Simulation summary

[r2SCAN meta-GGA] MgZn2Te3 (Cm), +2% uniaxial strain along [100]: strain-induced change in total energy = 2.025 meV per atom, uniaxial stress (tension positive) = 1.071 GPa
[PET-OMAD-S+D3(BJ) (machine-learned potential)] LaLuSi2O7 (C2), +4.5% shear strain between [100] and [010]: strain-induced change in total energy = 3.298 meV per atom, τ = 1.744 GPa
[SevenNet-0 (machine-learned potential)] Ni2Cu5 (R-3m), +2.4% biaxial strain in the (0001) plane, other dimensions held: strain-induced change in total energy = 12.59 meV per atom, ⟨σ_∥⟩ (tension positive) = 6.923 GPa
[MACE-MPA-0 (machine-learned potential)] orthorhombic PtSi (Pnma), +2% uniaxial strain along [010], other dimensions held: strain-induced change in total energy = 4.553 meV per atom, uniaxial stress (tension positive) = 4.641 GPa
[DFT (PBEsol)] cesium hafnium zirconium iodide Cs4HfZrI12 (#166), biaxially strained by +2% in the (10-10) plane: strain-induced change in total energy = 2.067 meV per atom, ⟨σ_∥⟩ (tension positive) = 0.365 GPa
[SevenNet-l3i5 (machine-learned potential)] intermetallic Mn3CoNi8 (#123), +2.25% [001]/[100] shear strain: strain-induced change in total energy = 1.939 meV per atom, τ = 2.454 GPa
[PET-OMat-S (machine-learned potential)] CoNiSi2 (P4/mmm), -2.4% biaxial strain in the (100) plane: strain-induced change in total energy = 3.290 meV per atom, ⟨σ_∥⟩ (tension positive) = -1.823 GPa
[Stillinger-Weber (force field)] CdS2Se2Zn3 (#156), (0001) biaxial strain, ε_∥ = -3.6%, ε_⊥ = 0: strain-induced change in total energy = 33.63 meV per atom, ⟨σ_∥⟩ (tension positive) = -7.436 GPa